{"formula": "Mg2CoGa2", "sg": "I4/mmm", "case": "(107) surface", "xc": "DFT-r2SCAN", "work function [eV]": 4.03}
{"formula": "orthorhombic NiCuSb2(013) surface", "sg": "Pmma, #51", "case": "nonmagnetic calculation", "xc": "DFT-r2SCAN", "work function [eV]": 4.48}
{"formula": "triclinic Rb2PtGe2(010) surface", "sg": "P-1, #2", "xc": "r2SCAN+rVV10", "work function [eV]": 1.61}
{"formula": "InZr3S6", "sg": "R-3", "case": "(0001) surface", "xc": "r2SCAN+rVV10", "work function [eV]": 4.26}
{"formula": "trigonal Ni2In3(11-20) surface", "sg": "P-3m1, #164", "case": "nonmagnetic calculation", "xc": "DFT-r2SCAN", "work function [eV]": 4.48}
{"formula": "hexagonal YNi2(10-12) surface", "sg": "P6/mmm, #191", "xc": "DFT-r2SCAN", "work function [eV]": 3.48}
{"formula": "tetragonal BeNb4S4(110) surface", "sg": "I4/mcm, #140", "xc": "DFT-r2SCAN", "work function [eV]": 5.46}
{"formula": "orthorhombic Ca5Al2(121) surface", "sg": "Ibam, #72", "xc": "DFT-r2SCAN", "work function [eV]": 2.53}
{"formula": "ScTi5N4", "sg": "Fddd", "case": "(011) surface", "xc": "DFT-PBEsol", "work function [eV]": 3.62}
{"formula": "tetragonal OsIr2(103) surface", "sg": "I4/mmm, #139", "xc": "r2SCAN+rVV10", "work function [eV]": 5.55}
{"formula": "orthorhombic Co2Ni3Be4Si2(101) surface", "sg": "Immm, #71", "xc": "DFT-r2SCAN", "work function [eV]": 4.43}
{"formula": "tetragonal KPtGa6(201) surface", "sg": "P4/nmm, #129", "xc": "DFT-r2SCAN", "work function [eV]": 3.84}
{"formula": "tetragonal Pt5Sn2(001) surface", "sg": "P4/mmm, #123", "xc": "DFT-r2SCAN", "work function [eV]": 4.95}
{"formula": "Heusler Pd2MnSb", "sg": "Fm-3m", "case": "(331) surface", "xc": "DFT-r2SCAN", "work function [eV]": 4.59}
{"formula": "orthorhombic Ti2GaGe3(110) surface", "sg": "Pmma, #51", "xc": "DFT-r2SCAN", "work function [eV]": 4.27}
{"formula": "hexagonal Ti5Si3(10-12) surface", "experiment": "Ti5Si3 (P63/mcm): work function = 3.71 eV", "xc": "DFT-PBEsol", "work function [eV]": 4.13}
{"formula": "monoclinic FeCoSi2(20-1) surface", "sg": "P21, #4", "xc": "DFT-r2SCAN", "work function [eV]": 4.97}
{"formula": "trigonal CuTe(0001) surface", "sg": "P-3m1, #164", "xc": "DFT-r2SCAN", "work function [eV]": 5.75}
{"formula": "tetragonal Hf5As4(100) surface", "sg": "I4/m, #87", "xc": "DFT-r2SCAN", "work function [eV]": 3.68}
{"formula": "Ru3Pt2", "sg": "R3m", "case": "(0001) surface", "xc": "DFT-r2SCAN", "work function [eV]": 5.39}
{"formula": "HfTiSb", "sg": "I4/mmm", "case": "(116) surface", "xc": "DFT-r2SCAN", "work function [eV]": 3.82}
{"formula": "orthorhombic ZrNiSn(112) surface", "sg": "Pnma, #62", "xc": "DFT-r2SCAN", "work function [eV]": 4.29}
{"formula": "La2Pd6B", "sg": "R-3m", "case": "(0001) surface", "xc": "DFT-r2SCAN", "work function [eV]": 3.77}
{"formula": "orthorhombic Sc3WRe5(100) surface", "sg": "Imma, #74", "xc": "DFT-r2SCAN", "work function [eV]": 4.06}
{"formula": "monoclinic RuSi2(111) surface", "sg": "C2/m, #12", "xc": "DFT-r2SCAN", "work function [eV]": 4.79}
{"formula": "cubic V(310) surface", "sg": "Im-3m, #229", "experiment": "V (Im-3m): work function = 4.11 eV (mean of literature values)", "xc": "DFT-r2SCAN", "work function [eV]": 3.85}
{"formula": "rhombohedral Ti3Mo2Tc2(10-10) surface", "sg": "R-3m, #166", "xc": "DFT-r2SCAN", "work function [eV]": 3.86}
{"formula": "ThRuInH2", "sg": "P63/mmc", "case": "(11-24) surface", "xc": "DFT-PBEsol", "work function [eV]": 3.77}
{"formula": "hexagonal TiWC2(10-13) surface", "sg": "P63/mmc, #194", "xc": "DFT-r2SCAN", "work function [eV]": 3.37}
{"formula": "hexagonal FeGa(20-21) surface", "sg": "P6/mmm, #191", "xc": "DFT-r2SCAN", "work function [eV]": 4.28}
{"formula": "hexagonal ZnTa3S6(0001) surface", "sg": "P6322, #182", "xc": "DFT-r2SCAN", "work function [eV]": 4.56}
{"formula": "Co3Be2Si", "sg": "P-3m1", "case": "(10-11) surface, no spin", "xc": "DFT-r2SCAN", "work function [eV]": 4.69}